crystal; symmetry; functional; result
RbAu₄In₆; P6̄m2; DFT (r2SCAN); "mean Bader charge (Rb) 0.73 e; mean Bader charge (Au) -0.92 e; mean Bader charge (In) 0.49 e"
Y4O(NO3)(OH)9; P21; DFT (r2SCAN); "mean Bader charge (N) 0.90 e; mean Bader charge (H) 0.59 e; mean Bader charge (Y) 2.29 e; mean Bader charge (O) -1.18 e"
Y6S5; C2/m; DFT (r2SCAN); "mean Bader charge (Y) 1.48 e; mean Bader charge (S) -1.78 e"
Ca₂Au₂BiSb; Pm; r²SCAN+rVV10; "mean Bader charge (Ca) 1.42 e; mean Bader charge (Au) -1.05 e; mean Bader charge (Bi) -0.37 e; mean Bader charge (Sb) -0.37 e"
MgZnIn₂; R3̄m; DFT (r2SCAN); "mean Bader charge (Mg) 1.41 e; mean Bader charge (Zn) -0.05 e; mean Bader charge (In) -0.68 e"
YSc2MgPt4; R-3m; DFT (r2SCAN); "mean Bader charge (Y) 1.78 e; mean Bader charge (Sc) 1.66 e; mean Bader charge (Mg) 1.62 e; mean Bader charge (Pt) -1.68 e"
Tl₆SeI₂Br₂; C2/m; r²SCAN+rVV10; "mean Bader charge (Tl) 0.55 e; mean Bader charge (Se) -0.90 e; mean Bader charge (I) -0.57 e; mean Bader charge (Br) -0.63 e"
Ba₆Sr₁₀Ca; P3̄1m; DFT (r2SCAN); "mean Bader charge (Ba) 0.28 e; mean Bader charge (Sr) -0.09 e; mean Bader charge (Ca) -0.76 e"
Pb2ScUS6; P21/c; DFT (r2SCAN); "mean Bader charge (Pb) 1.16 e; mean Bader charge (Sc) 1.89 e; mean Bader charge (U) 2.19 e; mean Bader charge (S) -1.07 e"
CuNi₂Se₄; Cmmm; DFT (r2SCAN); "mean Bader charge (Cu) 0.46 e; mean Bader charge (Ni) 0.52 e; mean Bader charge (Se) -0.38 e"
rock-salt muriate of potash; Fm3̄m; r²SCAN+rVV10; "mean Bader charge (K) 0.85 e; mean Bader charge (Cl) -0.85 e"
KPuIrO6; Imma; r²SCAN+U; "mean Bader charge (K) 0.92 e; mean Bader charge (Pu) 2.68 e; mean Bader charge (Ir) 2.20 e; mean Bader charge (O) -0.97 e"
Pt₃Ge₂Si₂; C2/m; DFT (r2SCAN); "mean Bader charge (Pt) -1.13 e; mean Bader charge (Ge) 0.50 e; mean Bader charge (Si) 1.18 e"
bcc elemental terbium; -; DFT (r2SCAN); mean Bader charge (Tb) 0.00 e
La₃Ni₄Al₇; C2/m; DFT (r2SCAN); "mean Bader charge (La) 1.30 e; mean Bader charge (Ni) -2.02 e; mean Bader charge (Al) 0.60 e"
UGeS; P4/nmm; DFT (r2SCAN); "mean Bader charge (U) 1.77 e; mean Bader charge (Ge) -0.54 e; mean Bader charge (S) -1.23 e"
Cs₂TeS; Pnma; r²SCAN+rVV10; "mean Bader charge (Cs) 0.76 e; mean Bader charge (Te) -0.47 e; mean Bader charge (S) -1.04 e"
ZrRhCu₄; F4̄3m; DFT (r2SCAN); "mean Bader charge (Zr) 1.69 e; mean Bader charge (Rh) -0.77 e; mean Bader charge (Cu) -0.23 e"
TlAgAcCl₅; C2/c; r²SCAN+rVV10; "mean Bader charge (Tl) 0.76 e; mean Bader charge (Ag) 0.59 e; mean Bader charge (Ac) 2.26 e; mean Bader charge (Cl) -0.72 e"
C₁₄H₁₄F₂N₂NiO₁₀S₂; P1̄; r²SCAN+rVV10; "mean Bader charge (N) -1.50 e; mean Bader charge (H) 0.42 e; mean Bader charge (Ni) 1.34 e; mean Bader charge (C) 0.27 e; mean Bader charge (O) -1.28 e; mean Bader charge (S) 3.14 e"
V₆RhAs; Pm3̄; DFT (r2SCAN); "mean Bader charge (V) 0.59 e; mean Bader charge (Rh) -2.01 e; mean Bader charge (As) -1.52 e"
C₁₀H₈N₂O₄; P2₁; r²SCAN+rVV10; "mean Bader charge (C) 0.36 e; mean Bader charge (H) 0.10 e; mean Bader charge (O) -0.86 e; mean Bader charge (N) -0.47 e"
BaSn₄Bi; Immm; DFT (r2SCAN); "mean Bader charge (Ba) 1.24 e; mean Bader charge (Sn) -0.26 e; mean Bader charge (Bi) -0.20 e"
VNi₆Ir; Amm2; DFT (r2SCAN); "mean Bader charge (V) 1.22 e; mean Bader charge (Ni) -0.07 e; mean Bader charge (Ir) -0.79 e"